Calculated properties

At the r2SCAN+rVV10//rev-vdW-DF2 level, the elementary step CH₃CH(CH₃)OH* → CH₃CH(CH₂)OH* + H* over Ru(0001) in the presence of 1.3 adsorbed PhEt molecules per nm² (1.59 nm² cell, PhEt: ethylbenzene) (remark: the same calculation in rev-vdW-DF2 missed its lab check on clean surfaces' barriers; the clean surface's cell may differ in width) shows an energy of the transition state less that on the clean surface, both relative to the gas of 0.29 eV. According to RPBE//rev-vdW-DF2, the dissociation of adsorbed MoO₂F₂ into adsorbed MoOF₂ and O on NH-precovered Mo(110) (10.7 NH per nm²) (supercell area of 1.12 nm²) (remark: the barrier may be too high, as the path starts above the reactants' lowest state; the saddle has no imaginary mode on a rigid slab; the layer rearranges into a higher form than its reference, and a lower one may exist; the clean surface was searched harder than the layer; the saddle is mainly another motion than the bond's breaking) has an energy of the transition state less that on the clean surface, both relative to the gas of 2.19 eV. According to optB88-vdW//rev-vdW-DF2, the reaction Rh(MeCp)(chd)* → Rh(cyclo[C(CH2)CHCHCHCH])(chd)* + H* on Rh(211) precovered with 7.9 NH per nm² (1.78 nm² cell, chd: 1,3-cyclohexadiene) (remark: the same calculation in rev-vdW-DF2 missed its lab check on clean surfaces' barriers; it binds differently on the clean surface) has an energy of the transition state less that on the clean surface, both relative to the gas of 2.91 eV.